First-principles data

Crystal; Case; Functional; Remark; Bulk-referenced out-of-plane strain between cation planes 1 and 2 (labeled from the surface, two-face average) [%]; Bulk-referenced out-of-plane strain between cation planes 2 and 3 (labeled from the surface, two-face average) [%]
free-standing HfO2 slab (parent phase: monoclinic P21/c, orientation: (-111), cation layers: 5); surface loading of 3 HCl for every 44 Å² of each face; r²SCAN+rVV10; not checked against measurements; 0.2; 0.3